First-principles data

r²SCAN run on Mo guest atoms at the symmetric (11-24)[1-100] tilt boundary of hcp Ru, Ru-site substitution, solute areal density 1.55 nm⁻² finished: minimum Mo-Ru distance = 2.61 angstrom, net Bader charge of the Mo solute atom = 0.85 e, normal expansion relative to the clean grain boundary = 0.01 angstrom